DFT results

[r²SCAN with spin-orbit coupling] Cu4Ge3O8 (R-3m), temperature: 600, doping: 21: maximum n-type power factor at 600 K (τ = 10 fs) = 8.2 μW/(cm K²), peak thermoelectric power factor (PF) for electrons along the most favorable axis at 600 K with a constant relaxation time of 10 fs = 10.5 μW/(cm K²), conductivity mass for p-type doping of 10²¹ cm⁻³ at 600 K = 3.26 m₀, (S²σ)_max for hole doping (CRTA, τ = 10 fs, T = 600 K) = 39.3 μW/(cm K²), peak thermoelectric power factor (PF) for holes along the most favourable axis at 600 K with a constant relaxation time of 10 fs = 45.8 μW/(cm K²)
[Boltzmann transport at a constant relaxation time (r²SCAN's bands fitted to HSE06's, with spin-orbit coupling)] Li3ScTi4Co2Ni3Ge5 (P1, No. 1): maximum n-type power factor at 600 K (τ = 10 fs) = 19.3 μW/(cm K²), peak thermoelectric power factor (PF) for electrons along the most favorable axis at 600 K with a constant relaxation time of 10 fs = 36.4 μW/(cm K²), (S²σ)_max for hole doping (CRTA, τ = 10 fs, T = 600 K) = 53.0 μW/(cm K²), peak thermoelectric power factor (PF) for holes along the most favourable axis at 600 K with a constant relaxation time of 10 fs = 56.5 μW/(cm K²), electron conductivity effective mass at n = 10²¹ cm⁻³ and 600 K = 2.07 m₀, n-type Seebeck coefficient S (CRTA, n = 10²¹ cm⁻³, T = 600 K) = -119 μV K⁻¹
[Boltzmann transport at a constant relaxation time (r²SCAN's bands fitted to HSE06's, with spin-orbit coupling)] cesium telluride (Pnma, No. 62), temperature: 600, bands: hse06, doping: 21: maximum n-type power factor at 600 K (τ = 10 fs) = 6.4 μW/(cm K²), peak thermoelectric power factor (PF) for electrons along the most favorable axis at 600 K with a constant relaxation time of 10 fs = 7.6 μW/(cm K²), thermoelectric power factor (PF) anisotropy ratio, best/worst axis, with electron doping optimized for the best axis (T = 600 K) = 1.6, CRTA Seebeck coefficient α at a p-type doping level of 10²¹ cm⁻³ and 600 K = 125 μV K⁻¹, conductivity mass for p-type doping of 10²¹ cm⁻³ at 600 K = 6.63 m₀, N_v*K* (p = 10²¹ cm⁻³, T = 600 K) = 0.2
[Boltzmann transport at a constant relaxation time (r²SCAN's bands fitted to HSE06's, with spin-orbit coupling)] Cu2O (Pn-3m): maximum n-type power factor at 600 K (τ = 10 fs) = 11.0 μW/(cm K²), peak thermoelectric power factor (PF) for electrons along the most favorable axis at 600 K with a constant relaxation time of 10 fs = 11.0 μW/(cm K²), (S²σ)_max for hole doping (CRTA, τ = 10 fs, T = 600 K) = 36.9 μW/(cm K²), peak thermoelectric power factor (PF) for holes along the most favourable axis at 600 K with a constant relaxation time of 10 fs = 36.9 μW/(cm K²), electron conductivity effective mass at n = 10²¹ cm⁻³ and 600 K = 0.94 m₀, n-type Seebeck coefficient S (CRTA, n = 10²¹ cm⁻³, T = 600 K) = -62 μV K⁻¹
[Boltzmann transport at a constant relaxation time (r²SCAN's bands fitted to HSE06's, with spin-orbit coupling)] Cs2NiTe2 (Pnnm, No. 58): maximum n-type power factor at 600 K (τ = 10 fs) = 57.4 μW/(cm K²), peak thermoelectric power factor (PF) for electrons along the most favorable axis at 600 K with a constant relaxation time of 10 fs = 169.9 μW/(cm K²), (S²σ)_max for hole doping (CRTA, τ = 10 fs, T = 600 K) = 10.3 μW/(cm K²), peak thermoelectric power factor (PF) for holes along the most favourable axis at 600 K with a constant relaxation time of 10 fs = 35.7 μW/(cm K²), electron conductivity effective mass at n = 10²¹ cm⁻³ and 600 K = 1.02 m₀, n-type Seebeck coefficient S (CRTA, n = 10²¹ cm⁻³, T = 600 K) = -141 μV K⁻¹
[Boltzmann transport at a constant relaxation time (r²SCAN's bands fitted to HSE06's, with spin-orbit coupling)] germanium ditelluride (I-42d, No. 122): maximum n-type power factor at 600 K (τ = 10 fs) = 13.5 μW/(cm K²), peak thermoelectric power factor (PF) for electrons along the most favorable axis at 600 K with a constant relaxation time of 10 fs = 13.6 μW/(cm K²), (S²σ)_max for hole doping (CRTA, τ = 10 fs, T = 600 K) = 19.3 μW/(cm K²), peak thermoelectric power factor (PF) for holes along the most favourable axis at 600 K with a constant relaxation time of 10 fs = 21.2 μW/(cm K²), electron conductivity effective mass at n = 10²¹ cm⁻³ and 600 K = 0.68 m₀, n-type Seebeck coefficient S (CRTA, n = 10²¹ cm⁻³, T = 600 K) = -50 μV K⁻¹
[Boltzmann transport at a constant relaxation time (r²SCAN's bands fitted to HSE06's, with spin-orbit coupling)] CoGeTe (P2_1/c, No. 14): maximum n-type power factor at 600 K (τ = 10 fs) = 66.4 μW/(cm K²), peak thermoelectric power factor (PF) for electrons along the most favorable axis at 600 K with a constant relaxation time of 10 fs = 136.4 μW/(cm K²), (S²σ)_max for hole doping (CRTA, τ = 10 fs, T = 600 K) = 43.6 μW/(cm K²), peak thermoelectric power factor (PF) for holes along the most favourable axis at 600 K with a constant relaxation time of 10 fs = 68.8 μW/(cm K²), intrinsic (undoped) thermoelectric power at 600 K = 221 μV K⁻¹, electron conductivity effective mass at n = 10²¹ cm⁻³ and 600 K = 0.70 m₀